Computed values

| Crystal | System | Theory | Remark | Result |
|---|---|---|---|---|
| a-InGaZnO (In:Ga:Zn = 1:2:1) | O atom (bonded to 2 Ga and 1 Zn; 3.35 Å from the defect) at an O vacancy (charge +2; the missing O was bonded to 1 In, 2 Ga and 1 Zn; nearest metals In at 2.2 Å, Ga at 2.3 Å, Ga at 2.3 Å, Zn at 2.4 Å and Ga at 3.2 Å) | HSE06 on r²SCAN geometries | such values missed their lab check; a learned potential made the glass; includes a lasting rearrangement of the glass | quadrupole coupling C_Q of ¹⁷O 5.01 MHz |
| In2O3 in the amorphous state | O atom (bonded to 4 In; 3.67 Å from the defect) at interstitial H (charge -1; as H on metal; nearest metals In at 1.9 Å, In at 2.0 Å, In at 2.8 Å, In at 3.3 Å and In at 3.6 Å) | LAK on r²SCAN geometries | such values missed their lab check; a learned potential made the glass; usually not the lowest form at this charge; the sign means little, as η is near 1 | quadrupole coupling C_Q of ¹⁷O 1.16 MHz |
| a-InGaZnO (In:Ga:Zn = 4:1:1) | O atom (bonded to 3 In; to 3 In and 1 Ga without the defect; 2.73 Å from the defect) at an O vacancy holding one H (charge -1; as H on metal; the missing O was bonded to 1 In and 2 Ga; nearest metals Ga at 1.6 Å, In at 1.7 Å, Ga at 2.1 Å, In at 3.5 Å and In at 3.6 Å) | HSE06 on r²SCAN geometries | such values missed their lab check; a learned potential made the glass; it may ionize in a larger cell; metals trap two of the electrons, and in HSE06 such forms are almost never as stable as charge +1 | quadrupole coupling C_Q of ¹⁷O 3.03 MHz |
| a-InGaZnO (In:Ga:Zn = 2:1:2) | O atom (bonded to 2 Ga and 2 Zn; 3.02 Å from the defect) at interstitial H (charge +1; as a hydroxyl; nearest metals Ga at 2.4 Å, Zn at 2.4 Å, Ga at 2.9 Å, Zn at 3.0 Å and In at 3.3 Å) | HSE06 on r²SCAN geometries | such values missed their lab check; a learned potential made the glass | quadrupole coupling C_Q of ¹⁷O -3.89 MHz |
| Ga2O3 in the amorphous state | O atom (bonded to 3 Ga at 1.86 to 1.97 Å), quenched, defect-free, sample ID 8 | r²SCAN with semicore states | such values missed their lab check; a learned potential made the glass | quadrupole coupling C_Q of ¹⁷O 5.76 MHz |
| amorphous InGaO_x (In/Ga = 2/1) | O atom (bonded to 2 In and 1 Ga at 1.85 to 2.11 Å), quenched, defect-free, sample ID 6 | LAK on r²SCAN geometries | such values missed their lab check; a learned potential made the glass | quadrupole coupling C_Q of ¹⁷O 4.87 MHz |
| amorphous GaZnO_x (Ga/Zn = 1/1) | O atom (bonded to 2 Ga and 1 Zn; 2.01 Å from the defect) at an O vacancy (charge +2; the missing O was bonded to 1 Ga and 2 Zn; nearest metals Zn at 2.5 Å, Zn at 2.5 Å, Ga at 2.8 Å, Ga at 3.1 Å and Ga at 3.4 Å) | r2SCAN meta-GGA | such values missed their lab check; a learned potential made the glass; includes a lasting rearrangement of the glass | quadrupole coupling C_Q of ¹⁷O 4.71 MHz; field-gradient asymmetry η 0.14 |
| amorphous InGaO_x (In/Ga = 1/5) | O atom (bonded to 1 In and 2 Ga; 3.22 Å from the defect) at interstitial H (charge +1; as a hydroxyl; nearest metals Ga at 2.4 Å, Ga at 2.5 Å, Ga at 2.6 Å, In at 2.8 Å and Ga at 2.8 Å) | r2SCAN meta-GGA | such values missed their lab check; a learned potential made the glass | quadrupole coupling C_Q of ¹⁷O 5.19 MHz; field-gradient asymmetry η 0.65 |